Si-O scission by HF with HOAc (aqueous, SiO2 modeled as the cluster Si(OH)F2-OSiH3), 1 M pre-complexed etchant, +3 explicit H2O, associative route / ωB97M-V/SMD//B3LYP-D4 (remark: this method missed its lab check) / Gibbs energy of the reactant complex relative to the separated reactants (25 °C): 17.0 kJ/mol / Gibbs energy of the first transition state relative to the separated reactants (Si-F forms, 25 °C): 37.4 kJ/mol / Gibbs energy of the first intermediate relative to the separated reactants (adduct, 25 °C): 3.6 kJ/mol / Gibbs energy of the second transition state relative to the separated reactants (H transfer, 25 °C): 26.1 kJ/mol / Gibbs energy of the second intermediate relative to the separated reactants (adduct, 25 °C): 24.1 kJ/mol / Gibbs energy of the product complex relative to the separated reactants (25 °C): 25.6 kJ/mol
aqueous cleavage of the Si-O bond of Si(OH)2-O in the ring Si(OH)2O(SiH2O)2 (a cluster model of strained SiO2) by acid hydrolysis with H3O⁺, with 3 extra explicit water molecules and 1 M etchant, via an associative route / PBE0-D3(BJ)/SMD//B3LYP-D4 (remark: this method missed its lab check; probably too high, as the hydronium must stay beside the bond) / Gibbs energy of the reactant complex relative to the separated reactants (25 °C): 26.7 kJ/mol / Gibbs energy of the first intermediate relative to the separated reactants (adduct, 25 °C): 70.9 kJ/mol / Gibbs energy of the second intermediate relative to the separated reactants (adduct, 25 °C): 94.9 kJ/mol / Gibbs energy of the product complex relative to the separated reactants (25 °C): 30.3 kJ/mol
breaking of the silicon-silicon bond in Si(OH)3-SiH3 (a molecular model of silicon) by the F⁻ ion in water, with 2 extra explicit water molecules and 1 M etchant, via an associative route / r2SCAN-D4/SMD//B3LYP-D4 (remark: this method missed its lab check) / Gibbs energy of the reactant complex relative to the separated reactants (25 °C): -8.0 kJ/mol / Gibbs energy of the first transition state relative to the separated reactants (Si-F forms, 25 °C): 22.9 kJ/mol / Gibbs energy of the first intermediate relative to the separated reactants (adduct, 25 °C): 9.8 kJ/mol / Gibbs energy of the second transition state relative to the separated reactants (Si-Si breaks, 25 °C): 34.7 kJ/mol / Gibbs energy of the second intermediate relative to the separated reactants (with the bond broken and a new group on the center, 25 °C): 1.8 kJ/mol / Gibbs energy of the third transition state relative to the separated reactants (H transfer, 25 °C): -3.9 kJ/mol
Si–C scission (cluster: Si(OH)3-CH3, model for: low-k SiCOH, etchant: aq. HF with H3O⁺), 1 M pre-complexed etchant, +3 explicit H2O, associative route / LC-ωPBE-D3(BJ)/SMD//B3LYP-D4 (remark: this method missed its lab check) / Gibbs energy of the reactant complex relative to the separated reactants (25 °C): 23.0 kJ/mol / Gibbs energy of the first transition state relative to the separated reactants (Si-F forms and 3 H transfers, 25 °C): 69.1 kJ/mol / Gibbs energy of the intermediate relative to the separated reactants (adduct, 25 °C): 24.3 kJ/mol / Gibbs energy of the second transition state relative to the separated reactants (Si-C breaks and 2 H transfers, 25 °C): 160.4 kJ/mol / Gibbs energy of the product complex relative to the separated reactants (25 °C): -78.1 kJ/mol